First-principles data

crystal; case; method; remark; result
aqueous C6H18O3Si3 (SMILES C[Si]1(C)O[Si](C)(C)[O:2][Si:1](C)(C)O1, between its mapped atoms); before any attack; ωB97M-V/SMD//B3LYP-D4; -; "Wiberg bond order between the central Si and the leaving O 0.72; intrinsic atomic orbital partial charge on the central silicon atom 1.73 e; charge of the departing O atom in the intrinsic atomic orbital basis -1.01 e; highest occupied molecular orbital (HOMO) energy -9.817 eV; E_LUMO (possibly a diffuse state) 0.895 eV"
third transition state in the aqueous cleavage of the Si-O bond of Si(CH(CH3)2)(OH)2-OSiH3 (a cluster model of a low-k film or a silane's monolayer) by HF with H3O⁺; "3 further explicit waters, etchant at 1 mol/L, its parts already together, associative path; at this point: H transfer"; ωB97M-V/SMD//B3LYP-D4; -; "Wiberg bond order between the central Si and the leaving O 0.31; intrinsic atomic orbital partial charge on the central silicon atom 1.83 e; charge of the departing O atom in the intrinsic atomic orbital basis -0.83 e"
first transition state for hydrolysis of the Si-O bond of the SiO2 cluster model Si(OSiH3)3-OSiH3 in aqueous solution; "3 further explicit waters, in pure water, associative path; at this point: Si-O forms"; ωB97M-V/SMD//B3LYP-D4; -; "Wiberg bond order between the central Si and the leaving O 0.70; intrinsic atomic orbital partial charge on the central silicon atom 1.88 e; charge of the departing O atom in the intrinsic atomic orbital basis -1.01 e; Si-O WBO (bond being formed) 0.25"
transition state in the aqueous cleavage of the Si-O bond of Si(CH3)3-OSi(OH)3 (a cluster model of a silylated oxide or low-k film) by H2SO4; "3 further explicit waters, etchant at 1 mol/L, its parts already together, direct path with no adduct; at this point: Si-O forms, Si-O breaks and 2 H transfers"; ωB97M-V/SMD//B3LYP-D4; -; "Wiberg bond order between the central Si and the leaving O 0.35; intrinsic atomic orbital partial charge on the central silicon atom 1.49 e; charge of the departing O atom in the intrinsic atomic orbital basis -0.85 e; Si-O WBO (bond being formed) 0.27"
first intermediate in the aqueous cleavage of the Si-O bond of Si(OH)2F-OSiH3 (a cluster model of SiO2) by acid hydrolysis with H3O⁺; "4 further explicit waters, etchant at 1 mol/L, associative path; at this point: adduct"; ωB97M-V/SMD//B3LYP-D4; -; "Wiberg bond order between the central Si and the leaving O 0.69; intrinsic atomic orbital partial charge on the central silicon atom 1.93 e; charge of the departing O atom in the intrinsic atomic orbital basis -1.03 e"
intermediate in the aqueous cleavage of the Si-O bond of Si(OH)2-O in the ring Si(OH)2O(Si(OH)2O)3 (a cluster model of SiO2) by water (helped by H3PO4); "3 further explicit waters, etchant at 1 mol/L, associative path; at this point: adduct"; ωB97M-V/SMD//B3LYP-D4; -; "Wiberg bond order between the central Si and the leaving O 0.59; intrinsic atomic orbital partial charge on the central silicon atom 1.89 e; charge of the departing O atom in the intrinsic atomic orbital basis -1.03 e"
Si(CH3)(OH)2–OSi(OH)3 in an aqueous environment; reactant state, dash marks the bond to be attacked; ωB97M-V/SMD//B3LYP-D4; -; "Wiberg bond order between the central Si and the leaving O 0.70; intrinsic atomic orbital partial charge on the central silicon atom 1.86 e; charge of the departing O atom in the intrinsic atomic orbital basis -1.02 e; highest occupied molecular orbital (HOMO) energy -11.260 eV; E_LUMO (possibly a diffuse state) 0.559 eV"
the second transition state in the aqueous cleavage of the Si-O bond of SiF3-OSiH3 (a cluster model of SiO2) by HF; "3 further explicit waters, etchant at 1 mol/L, associative path; at this point: Si-O forms and H transfer"; ωB97M-V/SMD//B3LYP-D4; -; "Wiberg bond order between the central Si and the leaving O 0.61; intrinsic atomic orbital partial charge on the central silicon atom 2.04 e; charge of the departing O atom in the intrinsic atomic orbital basis -0.99 e; Si-O WBO (bond being formed) 0.06"
1st intermediate of aq. Si-O cleavage by NH3 (Si(OH)F2-OSiH3, cluster model for SiO2); "3 further explicit waters, etchant at 1 mol/L, associative path; at this point: adduct"; ωB97M-V/SMD//B3LYP-D4; -; "Wiberg bond order between the central Si and the leaving O 0.69; intrinsic atomic orbital partial charge on the central silicon atom 1.96 e; charge of the departing O atom in the intrinsic atomic orbital basis -1.03 e; WBI(Si–N, new bond) 0.43"
seventh transition state in the aqueous cleavage of the Si-O bond of SiF3-OSi(NH2)3 (a cluster model of silicon oxynitride) by HF2⁻; "3 further explicit waters, etchant at 1 mol/L, associative path; at this point: Si-O breaks"; ωB97M-V/SMD//B3LYP-D4; -; "Wiberg bond order between the central Si and the leaving O 0.05; intrinsic atomic orbital partial charge on the central silicon atom 2.08 e; charge of the departing O atom in the intrinsic atomic orbital basis -0.91 e"
INT2 for Si–O cleavage by HF in the SiO2 cluster model Si(OSiH3)(OH)F-OSiH3 in aqueous solution; "3 further explicit waters, etchant at 1 mol/L, associative path; at this point: adduct"; ωB97M-V/SMD//B3LYP-D4; -; "Wiberg bond order between the central Si and the leaving O 0.41; intrinsic atomic orbital partial charge on the central silicon atom 1.98 e; charge of the departing O atom in the intrinsic atomic orbital basis -0.85 e"
third transition state in the aqueous cleavage of the Si-O bond of SiF3-OSO2OH (a cluster model of SiO2 in sulfuric acid) by H3PO4; "3 further explicit waters, etchant at 1 mol/L, associative path; at this point: Si-O breaks and H transfer"; ωB97M-V/SMD//B3LYP-D4; -; "Wiberg bond order between the central Si and the leaving O 0.39; intrinsic atomic orbital partial charge on the central silicon atom 1.97 e; charge of the departing O atom in the intrinsic atomic orbital basis -0.86 e"
1st intermediate of aq. Si-O cleavage by NH3 (SiF3-OSi(OH)3, cluster model for SiO2); "3 further explicit waters, etchant at 1 mol/L, associative path; at this point: adduct"; ωB97M-V/SMD//B3LYP-D4; -; "Wiberg bond order between the central Si and the leaving O 0.70; intrinsic atomic orbital partial charge on the central silicon atom 2.02 e; charge of the departing O atom in the intrinsic atomic orbital basis -1.03 e; WBI(Si–N, new bond) 0.46"
the third intermediate in the aqueous cleavage of the Si-O bond of Si(OSiH3)F2-OSiH3 (a cluster model of SiO2) by NH3; "3 further explicit waters, etchant at 1 mol/L, associative path; at this point: adduct"; ωB97M-V/SMD//B3LYP-D4; -; "Wiberg bond order between the central Si and the leaving O 0.37; intrinsic atomic orbital partial charge on the central silicon atom 1.90 e; charge of the departing O atom in the intrinsic atomic orbital basis -0.84 e; WBI(Si–N, new bond) 0.44"
the fourth intermediate in the aqueous cleavage of the Si-O bond of SiF3-OPO(OH)2 (a cluster model of phosphosilicate glass) by HF2⁻; "3 further explicit waters, etchant at 1 mol/L, associative path; at this point: adduct"; ωB97M-V/SMD//B3LYP-D4; -; "Wiberg bond order between the central Si and the leaving O 0.63; intrinsic atomic orbital partial charge on the central silicon atom 2.06 e; charge of the departing O atom in the intrinsic atomic orbital basis -0.98 e"
third transition state in the aqueous cleavage of the Si-O bond of Si(OH)3-OSi(OH)3 (a cluster model of SiO2) by HF with H3PO4; "3 further explicit waters, etchant at 1 mol/L, its parts already together, associative path; at this point: Si-O breaks"; ωB97M-V/SMD//B3LYP-D4; -; "Wiberg bond order between the central Si and the leaving O 0.20; intrinsic atomic orbital partial charge on the central silicon atom 1.97 e; charge of the departing O atom in the intrinsic atomic orbital basis -0.89 e"
third intermediate in the aqueous cleavage of the Si-O bond of SiF3-OGe(OH)3 (a cluster model of SiGe's oxide) by OH⁻; "3 further explicit waters, etchant at 1 mol/L, associative path; at this point: adduct"; ωB97M-V/SMD//B3LYP-D4; -; "Wiberg bond order between the central Si and the leaving O 0.34; intrinsic atomic orbital partial charge on the central silicon atom 1.94 e; charge of the departing O atom in the intrinsic atomic orbital basis -0.81 e"
fourth transition state in the aqueous cleavage of the Si-O bond of Si(OH)F2-OSiH3 (a cluster model of SiO2) by water (helped by H2PO4⁻); "3 further explicit waters, etchant at 1 mol/L, associative path; at this point: Si-O breaks"; ωB97M-V/SMD//B3LYP-D4; -; "Wiberg bond order between the central Si and the leaving O 0.26; intrinsic atomic orbital partial charge on the central silicon atom 1.98 e; charge of the departing O atom in the intrinsic atomic orbital basis -0.87 e"
second transition state in the aqueous cleavage of the Si-O bond of Si(OH)-O at a corner of the prism Si6O9, on the edge between its two triangles, whose other corners bear H (a cluster model of SiO2) by acid hydrolysis with H3O⁺; "3 further explicit waters, etchant at 1 mol/L, associative path; at this point: H transfer"; ωB97M-V/SMD//B3LYP-D4; -; "Wiberg bond order between the central Si and the leaving O 0.45; intrinsic atomic orbital partial charge on the central silicon atom 1.89 e; charge of the departing O atom in the intrinsic atomic orbital basis -0.89 e"
first intermediate in the aqueous cleavage of the Si-O bond of SiF2-O in the ring SiF2O(SiH2O)3 (a cluster model of SiO2) by acid hydrolysis with H3O⁺; "3 further explicit waters, etchant at 1 mol/L, associative path; at this point: adduct"; ωB97M-V/SMD//B3LYP-D4; -; "Wiberg bond order between the central Si and the leaving O 0.67; intrinsic atomic orbital partial charge on the central silicon atom 1.98 e; charge of the departing O atom in the intrinsic atomic orbital basis -1.00 e"
eighth transition state in the aqueous cleavage of the Si-O bond of Si(NH2)2(OH)-OSiH3 (a cluster model of silicon oxynitride) by water (helped by H3PO4); "3 further explicit waters, etchant at 1 mol/L, associative path; at this point: H transfer"; ωB97M-V/SMD//B3LYP-D4; -; "Wiberg bond order between the central Si and the leaving O 0.44; intrinsic atomic orbital partial charge on the central silicon atom 1.79 e; charge of the departing O atom in the intrinsic atomic orbital basis -0.91 e"
first intermediate in the aqueous cleavage of the Si-O bond of SiF2-O in the ring SiF2O(SiH2O)2 (a cluster model of strained SiO2) by H3PO4; "3 further explicit waters, etchant at 1 mol/L, associative path; at this point: adduct"; ωB97M-V/SMD//B3LYP-D4; -; "Wiberg bond order between the central Si and the leaving O 0.56; intrinsic atomic orbital partial charge on the central silicon atom 1.96 e; charge of the departing O atom in the intrinsic atomic orbital basis -1.03 e"
the first intermediate in the aqueous cleavage of the Si-O bond of SiH3-OSiH3 (a cluster model of hydrogen silsesquioxane) by HF; "3 further explicit waters, etchant at 1 mol/L, associative path; at this point: adduct"; ωB97M-V/SMD//B3LYP-D4; -; "Wiberg bond order between the central Si and the leaving O 0.48; intrinsic atomic orbital partial charge on the central silicon atom 1.03 e; charge of the departing O atom in the intrinsic atomic orbital basis -1.03 e; WBI(Si–F, new bond) 0.37"
the second transition state in the aqueous cleavage of the Si-O bond of SiH(OH)2-OSiH3 (a cluster model of hydrogen silsesquioxane) by water (helped by H3PO4); "3 further explicit waters, etchant at 1 mol/L, associative path; at this point: H transfer"; ωB97M-V/SMD//B3LYP-D4; -; "Wiberg bond order between the central Si and the leaving O 0.49; intrinsic atomic orbital partial charge on the central silicon atom 1.62 e; charge of the departing O atom in the intrinsic atomic orbital basis -1.00 e"
first transition state in the aqueous cleavage of the Si-O bond of Si(OH)2F-OSi(OH)3 (a cluster model of SiO2) by OH⁻ with N(CH3)4⁺; "3 further explicit waters, etchant at 1 mol/L, its parts already together, associative path; at this point: Si-O forms and H transfer"; ωB97M-V/SMD//B3LYP-D4; -; "Wiberg bond order between the central Si and the leaving O 0.67; intrinsic atomic orbital partial charge on the central silicon atom 1.91 e; charge of the departing O atom in the intrinsic atomic orbital basis -1.03 e; Si-O WBO (bond being formed) 0.41"
the second transition state in the aqueous cleavage of the Si-O bond of Si(OH)2-O in the ring Si(OH)2O(SiH2O) (a cluster model of strained SiO2) by HF with H3O⁺; "3 further explicit waters, etchant at 1 mol/L, its parts already together, associative path; at this point: Si-O breaks and H transfer"; ωB97M-V/SMD//B3LYP-D4; -; "Wiberg bond order between the central Si and the leaving O 0.38; intrinsic atomic orbital partial charge on the central silicon atom 1.94 e; charge of the departing O atom in the intrinsic atomic orbital basis -0.92 e"
intermediate in the aqueous cleavage of the Si-O bond of Si(CH3)(OH)2-OSiH3 (a cluster model of a low-k organosilicate) by H3PO4; "3 further explicit waters, etchant at 1 mol/L, associative path; at this point: adduct"; ωB97M-V/SMD//B3LYP-D4; -; "Wiberg bond order between the central Si and the leaving O 0.58; intrinsic atomic orbital partial charge on the central silicon atom 1.78 e; charge of the departing O atom in the intrinsic atomic orbital basis -1.04 e"
third transition state in the aqueous cleavage of the Si-O bond of Si(OSiH3)3-OSiH3 (a cluster model of SiO2) by water; "3 further explicit waters, in pure water, associative path; at this point: Si-O breaks and H transfer"; ωB97M-V/SMD//B3LYP-D4; -; "Wiberg bond order between the central Si and the leaving O 0.42; intrinsic atomic orbital partial charge on the central silicon atom 1.85 e; charge of the departing O atom in the intrinsic atomic orbital basis -0.91 e"
the second transition state in the aqueous cleavage of the Si-O bond of Si(CH3)-O at a corner of the cage Si4O6, whose other corners bear H (a cluster model of a low-k organosilicate) by H3PO4; "3 further explicit waters, etchant at 1 mol/L, associative path; at this point: Si-O breaks and 2 H transfers"; ωB97M-V/SMD//B3LYP-D4; -; "Wiberg bond order between the central Si and the leaving O 0.42; intrinsic atomic orbital partial charge on the central silicon atom 1.73 e; charge of the departing O atom in the intrinsic atomic orbital basis -1.01 e"
the third intermediate in the aqueous cleavage of the Si-O bond of SiF3-OB(OH)3⁻ (a cluster model of borosilicate glass) by OH⁻; "3 further explicit waters, etchant at 1 mol/L, associative path; at this point: adduct"; ωB97M-V/SMD//B3LYP-D4; continuum solvation is poor at so high a charge; "Wiberg bond order between the central Si and the leaving O 0.38; intrinsic atomic orbital partial charge on the central silicon atom 1.93 e; charge of the departing O atom in the intrinsic atomic orbital basis -0.74 e"
first transition state in the aqueous cleavage of the Si-O bond of SiF-O at a corner of the cage Si4O6, whose other corners bear H (a cluster model of SiO2) by HF; "3 further explicit waters, etchant at 1 mol/L, associative path; at this point: Si-F forms and H transfer"; ωB97M-V/SMD//B3LYP-D4; -; "Wiberg bond order between the central Si and the leaving O 0.70; intrinsic atomic orbital partial charge on the central silicon atom 1.98 e; charge of the departing O atom in the intrinsic atomic orbital basis -1.01 e; Si-F WBO (bond being formed) 0.15"
first transition state in the aqueous cleavage of the Si-O bond of SiH2(OH)-OSiH3 (a cluster model of hydrogen silsesquioxane) by H3PO4; "3 further explicit waters, etchant at 1 mol/L, associative path; at this point: Si-O forms"; ωB97M-V/SMD//B3LYP-D4; -; "Wiberg bond order between the central Si and the leaving O 0.69; intrinsic atomic orbital partial charge on the central silicon atom 1.35 e; charge of the departing O atom in the intrinsic atomic orbital basis -1.01 e; Si-O WBO (bond being formed) 0.23"